Simulation summary

According to DFT (r2SCAN), Ra2CeOsO6 (space group P63/mmc) has a theoretical density of 9.09 g/cm3, an energy above the lowest-energy combination of other phases of 16 meV atom⁻¹ and an atomisation energy per atom of 5.86 eV per atom. At the r2SCAN+rVV10 level, RbAgHfTe2S (space group P21/m) shows a theoretical density of 6.38 g/cm3, an energy above the lowest-energy combination of other phases of -17 meV atom⁻¹ and an atomisation energy per atom of 4.24 eV per atom. According to DFT (r2SCAN), the titanium cadmium zinc boride Ti4Cd3ZnB7 (space group No. 63) has a theoretical density of 6.33 g/cm3, an energy above the lowest-energy combination of other phases of 40 meV atom⁻¹, an atomisation energy per atom of 5.22 eV per atom and a total DOS at the Fermi energy of 0.22 per eV per atom. According to r2SCAN+rVV10, MoSeCl (space group F-43m) has a theoretical density of 5.67 g/cm3, an energy above the lowest-energy combination of other phases of 42 meV atom⁻¹ and an atomisation energy per atom of 4.27 eV per atom. At the r2SCAN+rVV10 level, LiBiTeO6 (space group No. 102) shows a theoretical density of 7.02 g/cm3, an energy above the lowest-energy combination of other phases of 73 meV atom⁻¹ and an atomisation energy per atom of 3.92 eV per atom. According to DFT (r2SCAN), the zirconium nitride Zr19N20 (space group No. 166) has a theoretical density of 7.05 g/cm3, an energy above the lowest-energy combination of other phases of 58 meV atom⁻¹, an atomisation energy per atom of 7.10 eV per atom and a total DOS at the Fermi energy of 0.18 per eV per atom. According to r2SCAN+rVV10, BaHg2ZnTe4 (space group I-42m) has a theoretical density of 7.11 g/cm3, an energy above the lowest-energy combination of other phases of 81 meV atom⁻¹, an atomisation energy per atom of 2.57 eV per atom and a total DOS at the Fermi energy of 0.09 per eV per atom. According to DFT (r2SCAN), HfTiCN (space group No. 160) has a theoretical density of 9.55 g/cm3, an energy above the lowest-energy combination of other phases of 53 meV atom⁻¹, an atomisation energy per atom of 7.35 eV per atom and a total DOS at the Fermi energy of 0.30 per eV per atom. According to r2SCAN+rVV10, ZnGaAsTe (space group No. 31) has a theoretical density of 5.57 g/cm3, an energy above the lowest-energy combination of other phases of 35 meV atom⁻¹ and an atomisation energy per atom of 3.02 eV per atom. At the DFT (r2SCAN) level, the thallium barium oxide Tl2Ba3O6 (space group No. 139) shows a theoretical density of 7.50 g/cm3, an energy above the lowest-energy combination of other phases of 7 meV atom⁻¹ and an atomisation energy per atom of 4.43 eV per atom. At the DFT (r2SCAN) level, Ru6PdPt6Cu3Au5 (space group Cm) shows a theoretical density of 16.33 g/cm3, an energy above the lowest-energy combination of other phases of 61 meV atom⁻¹, an atomisation energy per atom of 5.01 eV per atom and a total DOS at the Fermi energy of 0.72 per eV per atom. At the DFT (r2SCAN) level, Zn(OH)2 (space group P212121) shows a theoretical density of 3.18 g/cm3, an energy above the lowest-energy combination of other phases of 1 meV atom⁻¹ and an atomisation energy per atom of 3.63 eV per atom. Experimentally, it has a density of 3.053 g/cm³ (ε). According to DFT (r2SCAN), the titanium tantalum niobium carbide Ti2TaNbC4 (space group No. 166) has a theoretical density of 8.12 g/cm3, an energy above the lowest-energy combination of other phases of 9 meV atom⁻¹, an atomisation energy per atom of 7.64 eV per atom and a total DOS at the Fermi energy of 0.29 per eV per atom. At the DFT (r2SCAN) level, TaIr3Pd2 (space group P4mm) shows a theoretical density of 18.07 g/cm3, an energy above the lowest-energy combination of other phases of 61 meV atom⁻¹, an atomisation energy per atom of 6.69 eV per atom and a total DOS at the Fermi energy of 0.64 per eV per atom. At the DFT (r2SCAN) level, Li15MnO7N (space group No. 6) shows a theoretical density of 2.41 g/cm3, an energy above the lowest-energy combination of other phases of 161 meV atom⁻¹ and an atomisation energy per atom of 3.80 eV per atom. According to DFT (r2SCAN), K2YF5 (space group Cmcm) has a theoretical density of 2.47 g/cm3, an energy above the lowest-energy combination of other phases of 82 meV atom⁻¹ and an atomisation energy per atom of 4.96 eV per atom. When K2YF5 (phase not stated) is measured, the density is 3.1 g/cm³.